compound; functional; result
Si3H8 on Si-terminated tetragonal MoSi2(112); rev-vdW-DF2; "Si–H bond length in the adsorbate 1.50 Å; intramolecular Si–Si bond length of the adsorbed species 2.35 Å"
SiH3I adsorbed on Si-terminated CoSi2(111); rev-vdW-DF2; "Si–H bond length in the adsorbate 1.49 Å; Si–I bond length in the adsorbate 2.48 Å"